Computed values

[PBE] BaMgCd2O4 (barium magnesium cadmium oxide) (P4/mmm): volumetric mass density = 5.849 g/cc, average nearest-neighbor distance ⟨dNN⟩ = 2.320 angstrom, unit-cell edge length a = 4.348 angstrom, lattice parameter c = 6.764 angstrom, mean distance d_avg of the 8 nearest atoms from the Mg site = 2.637 angstrom